First-principles data

According to PBEsol, MgLa2BiO6 (R-3) (P = 12 GPa) has a unit-cell parameter a of 5.772 Å, a lattice parameter c of 13.33 Å, a calculated density of 7.864 g/cm3, an average nearest-neighbor distance ⟨d_NN⟩ of 2.080 Å, a shortest center-to-vertex distance in the La coordination polyhedron of 2.309 Å and a longest La bond length in the first coordination shell of 2.309 Å.